Computed values

Task: estimate the HSE06 (relaxed in HSE06) result for O at an interstitial site in amorphous In-Ga-Zn oxide (In:Ga:Zn = 3:1:2 at. ratio) (where, in charge state 0, a peroxide bond joins an O lying 1.93 Å from Zn and 2.44 Å from In to an O lying 2.27, 2.31 and 2.32 Å from three In atoms, EF at the conduction band bottom, referenced to half the energy of O2) (remark: a learned potential made the glass; not checked against measurements, and a related check on crystals missed; one site in one model; includes a lasting rearrangement of the glass; a lower form of another sort isn't counted).
Answer: formation energy (charge -1) 0.51 eV

Task: estimate the RPBE//rev-vdW-DF2 result for Cu(P(CH3)3) adsorbed on Al/Cu-terminated η2-CuAl(001) (axes b < c < a) (remark: the same calculation in rev-vdW-DF2 missed its lab check).
Answer: formation energy (against Cu(s), CH4(g), PH3(g) and H2(g)) 1.14 eV

Q: What does optB88-vdW//rev-vdW-DF2 give for NH2NH adsorbed on Ir(211) precovered with 1.6 acac per nm² (1.82 nm² cell, acac: acetylacetonate) (remark: the same calculation in rev-vdW-DF2 missed its lab check on clean surfaces; the layer rearranges into a higher form than its reference, and a lower one may exist; the layer has a lower arrangement that the search missed; the search may have missed a lower arrangement of the layer)?
A: The formation energy (against NH3(g) and H2(g)) is 0.17 eV.

Q: What does HSE06 give for interstitial O near the interface of SiO2 on the polar faces of Al0.25Ga0.75N (2.4 Å into the Al0.25Ga0.75N from interface 2, the N face, (000-1), of Al0.25Ga0.75N against SiO2, bonded to 2 Al + 2 Ga at charge +2, bonded to 2 Al + 1 Ga at charge -2, Fermi level at the VBM of Al0.25Ga0.75N, against O2 molecules) (remark: one site in one model; includes a wider rearrangement of the stack; the defect moves or rebonds away from this site; not checked against measurements)?
A: The formation energy (charge +2) is -2.58 eV.

Q: What does optB88-vdW//rev-vdW-DF2 give for CHNCH/Pt(111) (remark: the same calculation in rev-vdW-DF2 missed its lab check)?
A: The formation energy (against CH4(g), NH3(g) and H2(g)) is 2.93 eV.

Q: What does r2SCAN give for interstitial O near the Ge(001)/HfO2 interface (5.9 Å into the amorphous HfO2 from interface 1, the upper (001) face of Ge against HfO2, bonded to 3 Hf + 1 O at charge 0, bonded to 3 Hf at charge -2, Fermi level at the VBM of Ge, against O2 molecules) (remark: one site in one model; not checked against measurements)?
A: The formation energy (charge 0) is 0.75 eV and the formation energy (charge -1) is 0.99 eV.

Q: What does optB88-vdW//rev-vdW-DF2 give for COOH adsorbed on Ru(0001) precovered with 1.3 hfac per nm² (1.59 nm² cell, hfac: hexafluoroacetylacetonate) (remark: the same calculation in rev-vdW-DF2 missed its lab check on clean surfaces)?
A: The formation energy (against H2O(g), CH4(g) and H2(g)) is 0.84 eV.

Q: What does HISS give for Zn_Al near the a-Al2O3/a-In3GaZn2O8 interface (1.3 Å into the amorphous Al2O3 from interface 1, at a site bonded to 4 O, Fermi level at the VBM of amorphous In3GaZn2O8, against hcp Zn and fcc Al) (remark: one site in one model; a hybrid's energy for a metal is a doubtful reference; not checked against measurements)?
A: The formation energy (charge 0) is 6.47 eV and the formation energy (charge -1) is 7.76 eV.

Q: What does rev-vdW-DF2 give for TiCp adsorbed on Si/Ti-terminated Ti5Si3(0001) (remark: this method missed its lab check)?
A: The formation energy (against Ti(s), CH4(g) and H2(g)) is 3.22 eV.

Q: What does HISS give for V_Ga near the interface of Al2O3 on Ga-terminated GaAs(001) (0.1 Å into the GaAs from interface 1, the upper cation-terminated (001) face of GaAs against Al2O3, at a site bonded to 2 As + 3 O, Fermi level at the VBM of GaAs, against α-Ga) (remark: one site in one model; includes a wider rearrangement of the stack; the defect moves or rebonds away from this site; not converged with the cell's size; a hybrid's energy for a metal is a doubtful reference; not checked against measurements)?
A: The formation energy (charge +1) is 2.76 eV.

Task: estimate the HISS result for a Ga-site vacancy close to the Al2O3/In0.5Ga0.5As(110) interface (5.0 Å into the In0.5Ga0.5As from interface 1, the upper (110) face of In0.5Ga0.5As against Al2O3, at a site bonded to 4 As, Fermi level at the VBM of In0.5Ga0.5As, against α-Ga) (remark: one site in one model; a hybrid's energy for a metal is a doubtful reference; not checked against measurements).
Answer: formation energy (charge -1) 4.21 eV

Task: estimate the rev-vdW-DF2 result for CH3CHC adsorbed on Al-terminated Ni2Al3(10-11) (remark: this method missed its lab check).
Answer: formation energy (against CH4(g) and H2(g)) 2.19 eV